Computed values

CuAuGa2O4 (copper gold gallium oxide) (P-6m2), (10-10) facet, terminated by CuO2 over 2 Ga, from the bulk band edges | DFT-HSE06 | ionization potential (IP) 5.5 eV
Zr3N4 (zirconium nitride) (Pnma), (101) facet, terminated by ZrN over N, from the bulk band edges | DFT-HSE06 | ionization potential (IP) 5.1 eV
In3GaO6 (Ia-3), (110) surface, ending in InO2 over Ga2O2, from the bulk band edges | DFT-r2SCAN | ionization potential (IP) 6.7 eV
Mg2Sn2AsP3 (C2), (11-1) surface, ending in MgSnAsP over MgSnP2, from the bulk band edges | r2SCAN+rVV10 | ionization potential (IP) 5.5 eV
CaLaPS(10-17) slab (R3m), terminated by half a plane of Ca over P, from the bulk band edges | r2SCAN+rVV10 | ionization potential (IP) 4.0 eV
triclinic NiV2O6(110) slab, terminated by O over half a plane of O, O, V and V2O2, from the bulk band edges | DFT-HSE06 | ionization potential (IP) 9.1 eV
Ti2Pt2GaSb (titanium platinum gallium antimonide) (I-42d), (112) facet, terminated by Ti over Ti and 2 Pt, from the bulk band edges | DFT-HSE06 | ionization potential (IP) 4.2 eV
K2Sn2O3 (potassium tin oxide) (I213), (211) facet, terminated by O (out of KSnO) over Sn, from the bulk band edges | DFT-r2SCAN | ionization potential (IP) 3.2 eV